Computed values

According to hybrid DFT (HSE06), KLaTi2O6 in I-42m (+1.5% biaxial strain in the (001) plane) has a calculated minimum direct energy gap of 3.364 eV.